First-principles data

Q: What does PET-MAD-S 1.6 (machine-learned potential) give for the (11-20) surface plane of hexagonal VWN₂ [P-6m2, #187] (film thickness 7.1 Å)?
A: The γ_surf is 2.89 J/m^2.

Q: What does DFT (PBEsol) give for the (100) surface of Sc4InN5 [C2/m] (13.8 Å film)?
A: The γ_surf is 3.31 J/m^2.

Task: estimate the r2SCAN+rVV10 result for the (0 0 1) surface plane of orthorhombic LaMnSi₂ [Cmcm, #63] (film thickness 8.0 Å) (remark: doubtful: it includes the strain energy of another functional's geometry).
Answer: γ_surf 1.51 J/m^2

Task: estimate the r2SCAN+SOC result for the (1 0 0) surface plane of orthorhombic VWMoSi₆ [Fmm2, #42] (film thickness 9.1 Å) (remark: doubtful: it includes the strain energy of another functional's geometry).
Answer: γ_surf 2.28 J/m^2

Task: estimate the rigid-ion Morse (force field) result for the (1 0 0) surface plane of B-type scandium oxide (film thickness 10.8 Å).
Answer: γ_surf 1.44 J/m^2

Task: estimate the SevenNet-0 (machine-learned potential) result for the (1 0 0) surface plane of tetragonal Sr₄As₂O [I4/mmm, #139] (film thickness 7.2 Å).
Answer: γ_surf 0.50 J/m^2

Task: estimate the PW91 result for the (11-20) surface of PtCoO2 [R-3m] (7.0 Å film) (remark: doubtful: it includes the strain energy of another functional's geometry).
Answer: γ_surf 1.69 J/m^2

Task: estimate the DFT (PBE) result for the (0 0 1) surface plane of orthorhombic CoFe [Imma, #74] (film thickness 11.9 Å) (remark: doubtful: it includes the strain energy of another functional's geometry).
Answer: γ_surf 2.48 J/m^2